Computed values

C₄H₆I₂N₂Zn (space group Cmcm) (P = 4 GPa) was studied in HSE06+D3(BJ) (remark: doubtful), where its hole eff. mass (directional harmonic avg.) equals 0.682 mₑ.
ScB3N4 (space group P-43m) (P-42m order) was studied in DFT (PBEsol) (remark: doubtful: a label or description may not fit the structure that was computed), where its energy relative to the ordered P4̄3m structure equals 0.017 meV per atom.